* trigonal Lu2CN2O2 in P-3m1, trigonal: SevenNet-l3i5 (machine-learned potential) C44 20.76 GPa, polycrystalline Poisson's ratio ν (Hill average) 0.377
* rhombohedral InSbSeTe2 in R3m, rhombohedral: PET-OMAD-S+D3(BJ) (machine-learned potential) C44 21.83 GPa, polycrystalline Poisson's ratio ν (Hill average) 0.325
* trigonal Hf4ZrS5Se5 in P3m1, trigonal: SevenNet-0+D3(BJ) (machine-learned potential) C44 13.22 GPa, polycrystalline Poisson's ratio ν (Hill average) 0.262
* tetragonal In2GaBN4 in I-42m, tetragonal: PET-OMAD-S (machine-learned potential) C44 118.3 GPa, polycrystalline Poisson's ratio ν (Hill average) 0.284, polycrystalline longitudinal elastic wave velocity vl 6.746 km/s, isotropic aggregate VS 3.708 km/s, Debye characteristic temperature from elastic data 545.1 K
* tetragonal ZrPd2Co in P4/mmm, tetragonal: MACE-MPA-0 (machine-learned potential) C44 96.99 GPa, polycrystalline Poisson's ratio ν (Hill average) 0.296, polycrystalline longitudinal elastic wave velocity vl 5.445 km/s, isotropic aggregate VS 2.929 km/s, Debye characteristic temperature from elastic data 390.7 K
* tetragonal ordered Zn0.5Hg0.5Se in P-4m2, tetragonal: PET-OMat-S (machine-learned potential) C44 27.28 GPa, polycrystalline Poisson's ratio ν (Hill average) 0.322, polycrystalline longitudinal elastic wave velocity vl 3.360 km/s, isotropic aggregate VS 1.722 km/s, Debye characteristic temperature from elastic data 191.4 K
* KTlHg2Sb2 in P-3m1: MACE-MPA-0+D3(BJ) (machine-learned potential) C44 13.61 GPa, polycrystalline Poisson's ratio ν (Hill average) 0.305, polycrystalline longitudinal elastic wave velocity vl 2.221 km/s, isotropic aggregate VS 1.177 km/s, Debye characteristic temperature from elastic data 123.6 K
* trigonal La2Au6Si in P-3m1, trigonal: PET-MAD-S 1.6 (machine-learned potential) C44 25.10 GPa, polycrystalline Poisson's ratio ν (Hill average) 0.405, polycrystalline longitudinal elastic wave velocity vl 3.058 km/s, isotropic aggregate VS 1.224 km/s, Debye characteristic temperature from elastic data 149.4 K
* tetragonal YTaGe in P4/nmm, tetragonal: MACE-MPA-0 (machine-learned potential) C44 62.97 GPa, polycrystalline Poisson's ratio ν (Hill average) 0.295
* CaF2-type nickel disilicide: PBEsol C44 74.44 GPa, polycrystalline Poisson's ratio ν (Hill average) 0.353, polycrystalline longitudinal elastic wave velocity vl 6.857 km/s, isotropic aggregate VS 3.267 km/s, Debye characteristic temperature from elastic data 463.9 K
* tetragonal TiNbV2Pd12 in I4/mmm, tetragonal: MACE-MPA-0 (machine-learned potential) C44 119.2 GPa, polycrystalline Poisson's ratio ν (Hill average) 0.272, polycrystalline longitudinal elastic wave velocity vl 5.463 km/s, isotropic aggregate VS 3.058 km/s, Debye characteristic temperature from elastic data 409.2 K
* rhombohedral Cd6Zn in R-3, rhombohedral: SevenNet-l3i5 (machine-learned potential) C44 3.58 GPa, polycrystalline Poisson's ratio ν (Hill average) 0.416, polycrystalline longitudinal elastic wave velocity vl 2.347 km/s, isotropic aggregate VS 0.890 km/s, Debye characteristic temperature from elastic data 107.1 K